Computed values

NaLaOsH₆ [F4̄3m] by r2SCAN -> ΔH_f -0.6 eV/atom
Ag₂Mg₃Cl₈ [C2/m] by r2SCAN -> ΔH_f -1.7 eV/atom
Mo₄Al [I4/m] by r2SCAN -> ΔH_f -0.1 eV/atom
NiMn₅S₈ [F4̄3m] by r2SCAN -> ΔH_f -0.9 eV/atom
Nb₃Fe [P2₁/m] by r2SCAN -> ΔH_f 0.1 eV/atom
SrLa3Al8 [R3m] by r2SCAN -> ΔH_f -0.5 eV/atom
Ag₃IrI₂Cl₆ [C2/m] by r2SCAN+rVV10 -> ΔH_f -0.6 eV/atom
BaAg2SiTeSe3 [P1] by r2SCAN+rVV10 -> ΔH_f -0.8 eV/atom
K3Np2PuTe6 [C2/m] by r2SCAN+rVV10 -> ΔH_f -1.4 eV/atom
SrAg4In8 [I4/mmm] by r2SCAN -> ΔH_f -0.2 eV/atom
TiV₃Al₂ [P4/nmm] by r2SCAN -> ΔH_f -0.2 eV/atom
NbFe₂ [Fd3̄m] by r2SCAN -> ΔH_f 0.0 eV/atom [observed: NbFe2 (P63/mmc): formation enthalpy -11.1 kcal/mol (298 K)]
V5MoMn4 [P4/mmm] by r2SCAN -> ΔH_f -0.2 eV/atom
Tl₄Nd₃TmS₈ [R3̄m] by r2SCAN+rVV10 -> ΔH_f -1.7 eV/atom
Ba₂Zn₄InSi₃ [P4̄m2] by r2SCAN -> ΔH_f -0.3 eV/atom
La₆AsP₂S₃ [C2/m] by r2SCAN+rVV10 -> ΔH_f -2.2 eV/atom
FeNi7Rh2 [P-1] by r2SCAN -> ΔH_f 0.0 eV/atom
CsCdAsS₃ [P2₁/c] by r2SCAN+rVV10 -> ΔH_f -0.8 eV/atom
Ca₂CuGe₃ [Pmm2] by r2SCAN -> ΔH_f -0.6 eV/atom
Pd₃Au₃Ga₂ [P6̄2m] by r2SCAN -> ΔH_f -0.4 eV/atom
Ti(NO3)4 [P21/c] by r2SCAN+rVV10 -> ΔH_f -0.8 eV/atom
SrHg [Pm3̄m] by r2SCAN -> ΔH_f -0.6 eV/atom
NbWB3 [Cmcm] by r2SCAN -> ΔH_f -0.6 eV/atom
ZrAu₂Zn₈ [Immm] by r2SCAN -> ΔH_f -0.2 eV/atom
clathrate-I Ba₄Au₃Si₂₀ by r2SCAN -> ΔH_f -0.3 eV/atom
MnSb [Pmma] by r2SCAN -> ΔH_f -0.1 eV/atom [observed: MnSb (hexagonal, P63/mmc): formation enthalpy -27.2 kJ/mol (298 K)]
Y2Pd3CuAl4 [P-4m2] by r2SCAN -> ΔH_f -0.8 eV/atom
ScZr8 [P6/mmm] by r2SCAN -> ΔH_f 0.0 eV/atom
NpOCl₄ [I4/m] by r2SCAN+rVV10 -> ΔH_f -1.9 eV/atom
YScNi2Al [Imm2] by r2SCAN -> ΔH_f -0.5 eV/atom
Ca₂AgWO₆ [P1] by r2SCAN -> ΔH_f -2.3 eV/atom
KGeH₂ [P1] by r2SCAN -> ΔH_f -0.2 eV/atom